Computed values

compound  case  functional  remark  result
reaction Ti(CH3)Cl3* → Ti(CH3)Cl2* + Cl* on Al-terminated γ-TiAl(110) precovered with 6.6 C2H5 per nm²  simulation cell of 1.37 nm² in the surface plane  optB88-vdW//rev-vdW-DF2  the same calculation in rev-vdW-DF2 missed its lab check on clean surfaces' barriers; the barrier may be far too high, as the path may not begin at the reactant's lowest pose; the surface itself rearranges; the layer rearranges into a higher form than its reference, and a lower one may exist; may include a further rebuilding of the surface; the barrier may be far too high, as the top wasn't joined to the reactant; no saddle, as the path falls straight to the products  highest energy on the proposed pathway, relative to the vapour-phase reactant 1.18 eV
dissociation of adsorbed MoO2F2 into adsorbed MoO2F and F on CO-precovered Mo(110) (10.7 CO per nm²)  simulation cell of 1.12 nm² in the surface plane  optB88-vdW//rev-vdW-DF2  the same calculation in rev-vdW-DF2 missed its lab check on clean surfaces' barriers; the barrier may be too high, as the path starts above the reactants' lowest state; the layer rearranges into a higher form than its reference, and a lower one may exist  reaction barrier measured from the adsorbed reactant 1.36 eV; change in apparent activation energy relative to the clean surface, both measured from the gas phase 2.81 eV
HfO2:(Sc,Mo) in the polar Pca2₁ phase, on 6.25% and 3.12% of cation sites respectively  zero stress, one Hf29Sc2MoO64 SQS supercell, coherent switching path through the t-phase  r²SCAN+rVV10  -  transition-state cell volume normalized per cation site 33.17 Å^3; calculated band-gap energy (at the transition state) 2.47 eV
gaseous SiF2(NH2)2  -  ωB97X-D3(BJ)  -  dipole moment μ 2.51 D
OH-terminated α-cristobalite SiO2(101), 4.9 single SiOH/nm²  reaction Hf-O-H* + SiCl4 → Hf-O-SiCl3* + HCl (next cycle's ligand exchange; following O-H* + HfCl4 → O-HfCl3* + HCl and then O-HfCl3* + H2O → O-HfCl2(OH)* + HCl and then O-HfCl2(OH)* + H2O → O-HfCl(OH)2* + HCl and then O-HfCl(OH)2* + H2O → O-Hf(OH)3* + HCl; the grafted Hf is bonded to one O and one OH of the surface), 1.63 nm² slab cell  RPBE//r²SCAN+rVV10  r2SCAN+rVV10 missed its lab check on barriers  ETS − E(separated reactants) 0.82 eV; reverse activation barrier, largest minimum-to-saddle rise 1.09 eV
Al_Hf defect near the interface between amorphous HfO2 and the amorphous InGaZn4O7 beneath it  within a-HfO2, 1.0 Å beyond interface 1, first shell of 5 O  TASK  one site in one model; a metastable level in HSE06; the glass itself may hold the carrier; involves a charge at which the stack's own anions bond to each other; not converged with the cell's size; the same calculation in HSE06 missed its lab check  thermodynamic transition level ε(+1/0) relative to the valence band maximum of amorphous InGaZn4O7 0.53 eV
AsGa  Zn–Si complex (ZnGa–SiAs), charge -1, spin 1/2, about C3v symmetry, nucleus: Si with 3 Ga at 2.38 Å and 1 Zn at 2.55 Å, part of the defect and with the most spin  DD-PBE0 on HSE06 geometries  -  local spin population from Voronoi analysis 0.323 electrons
bond-breaking step that turns adsorbed CH3C(CH2)NCCHN into adsorbed CH3C(CH)NCCHN plus hydrogen adatom on Co/Si-terminated CoSi2(110)  -  rev-vdW-DF2  this method missed its lab check  reaction barrier measured from the adsorbed reactant 0.33 eV
the aqueous cleavage of the Si-O bond of Si(CH3)(OH)2-OSiH3 (a cluster model of a low-k organosilicate) by acetic acid  3 further explicit waters, etchant at 1 mol/L, associative path  ωB97M-V/SMD//B3LYP-D4  this method missed its lab check  Gibbs free energy of the reactant complex relative to the separated reactants at 25 °C 14.1 kJ mol⁻¹; Gibbs free energy difference ΔG at 25 °C of transition state 1 (Si-O formation accompanied by H transfer) with respect to the sum of the isolated reactants 80.9 kJ mol⁻¹; ΔG(INT) vs. separated reactants (adduct, 25 °C) 79.9 kJ mol⁻¹; ΔG‡(TS2) with respect to the separated reactants for Si–O bond scission at 25 °C 82.0 kJ mol⁻¹; ΔG of the product complex vs. separated reactants (25 °C) 45.7 kJ mol⁻¹
one zirconium atom incorporated substitutionally on the tantalum sublattice 3.7 Å beneath the epsilon-TaN(10-11) surface terminated by nitrogen  -  r²SCAN+rVV10 on rescaled rev-vdW-DF2 geometries  the same calculation in rev-vdW-DF2 missed its lab check on pure metals  formation energy of substitutional Zr on the Ta site (referenced to the elemental solids) -1.16 eV
amorphous phase of In-Ga-Zn-O with 10:1:1 cation stoichiometry  O atom (neighbours In at 2.12 Å (which has 6 O), In at 2.15 Å (5 O), In at 2.20 Å (6 O), In at 2.27 Å (5 O)), quenched structure 7, no defects, broadening of 1 eV, energy axis shifted so the ZnO peak matches experiment  r²SCAN with a full core hole  not checked against measurements; a learned potential made the glass  O K-edge XANES peak height (absolute cross section, peak 1 of 2) 1.19 Mb; O K-edge XAS peak cross-section (peak 2 of 2) 0.73 Mb
indium zinc oxide (amorphous, 1 In per 3 Zn)  O atom (bonded to 1 In and 2 Zn; 3.09 Å from the defect) at an O vacancy holding one H (charge -1; as H on metal; the missing O was bonded to 1 In and 3 Zn; nearest metals Zn at 1.5 Å, Zn at 1.9 Å, In at 2.2 Å, Zn at 2.7 Å and Zn at 2.9 Å)  HSE06 on r²SCAN geometries  such values missed their lab check; a learned potential made the glass; it may ionize in a larger cell; metals trap two of the electrons, and in HSE06 such forms are almost never as stable as charge +1  C_Q(¹⁷O) 4.77 MHz
amorphous Ga-Zn oxide (Ga:Zn = 1:1)  Ga atom (bonded to 4 O; 2.86 Å from the defect) at interstitial H (charge -1; as H on metal; nearest metals Zn at 1.6 Å, Zn at 1.8 Å, Ga at 2.9 Å, Zn at 3.2 Å and Zn at 3.3 Å)  HSE06 on r²SCAN geometries  such values missed their lab check; a learned potential made the glass; usually not the lowest form at this charge; the sign means little, as η is near 1  ⁷¹Ga C_Q -11.2 MHz
clean, 2×1-reconstructed (001) face of germanium  band of the symmetric B-H stretch of BH2 bonded to two Ge (one mode per cell) at the reacting site after the step BH3(g) → BH2* + H* (at the two atoms of one dimer (bare Ge and bare Ge)), lateral cell size 2.6 nm²  PBEsol  not checked against measurements; other bonds also changed, which the equation doesn't show; the product may have lower forms; rough, from few k-points  infrared band strength per cell, summed over the two in-plane axes 0.4 km/mol
reaction Ni(dmap)2* → Ni(dmap)* + dmap* on Ni/Si-terminated NiSi(111) precovered with 7.8 Ni per nm²  1.54 nm² cell, dmap: 1-dimethylamino-2-propoxide  optB88-vdW//rev-vdW-DF2  the same calculation in rev-vdW-DF2 missed its lab check on clean surfaces' barriers; the barrier may be too high, as the path starts above the reactants' lowest state; the clean surface was searched harder than the layer; DFT didn't follow the whole path; it binds differently on the clean surface  change in apparent activation energy relative to the clean surface, both measured from the gas phase 1.55 eV
clean m-HfO2(001)  etch step Cl2(g) → Cl (on 1 Hf and 1 O) + Cl (on 2 Hf), with the surface's Hf-O formed, and Hf-O parted (Cl2 breaking its Cl-Cl bond), lateral cell area of 1.06 nm²  HSE06-D3(BJ)//r²SCAN+rVV10  not checked against measurements; a barrierless path may exist; a higher saddle may lie on the way; the saddle covers only a later part of the step; the saddle may be that of another motion; the surface is metastable, as it has a lower form  forward activation energy, relative to the initial state (IS) 0.00 eV; ETS − E_separated reactants -1.55 eV; effective activation energy Ea,eff (largest uphill climb from any state to a later one) 0.00 eV